Computed values

Within LDA (VWN), WVCSi [Pmm2] is found to have a density of states within about 0.2 eV of the Fermi energy of 0.602 states/eV per atom and a ⟨v_F⟩ of 2.673 10⁵ m/s.

Within r²SCAN, ZnS [P3m1] (+2% biaxial (11-20) strain at constant perpendicular cell length) is found to have a mean nearest-neighbour distance of 2.360 Å, a shortest S–neighbor distance in the first coordination shell of 2.359 Å and a longest S–X distance (X = first-shell neighbor) of 2.375 Å.

Ag2Sc2S3Se [C2] was studied in HSE, where its theoretical E_g^dir equals 3.089 eV.

Within r2SCAN+D3(BJ), γ-InSe [R3m] (+1.5% uniaxial strain along [1-100]) is found to have an atomic volume of 30 Å3/atom.

ordered Mg0.5Zn0.5Se [Pmn2_1] (with the lattice vectors of MgCdSe2) was studied in GGA-PBEsol (remark: without LO-TO splitting), where its maximum zone-center phonon frequency (no LO-TO splitting) equals 249 cm^-1.

CaLaSi2 [Cmcm] (on the lattice of BaLaSi2) was studied in HISS, where its density of states within about 0.2 eV of the Fermi energy equals 0.471 states/eV per atom.

Within GGA-PBEsol, TiMo5AlAg [Pmm2] is found to have a lowest optical phonon frequency at Γ (imaginary shown as negative) of 114.3 cm^-1, an electron-phonon coupling constant λ of 0.776 and a 300 K electron mean free path of 1.703 nm.

Within HSE, VCrPt4 [Pmmm] (uniaxially strained by -1.5% along [010]) (remark: doubtful: the cells may be in different spin or electronic states, so their differences needn't come from the stated change) is found to have a magnetization M of 0.7 μB per atom.